Computed values

compound  symmetry  method  result
NiNb₂Te₂O₁₀  P-1, No. 2  r2SCAN+U  m_h* (4° from a) 3.6 m_0; effective mass of holes in a direction inclined at 23° to [01−1] 10 m_0; effective mass of holes in a direction inclined at 22° to [1−1−1] 32 m_0
SrCaMnTiO₆  P4mm, No. 99  r2SCAN+U  hole eff. mass (ab plane) 1.1 m_0; m_h* (∥ c) 30 m_0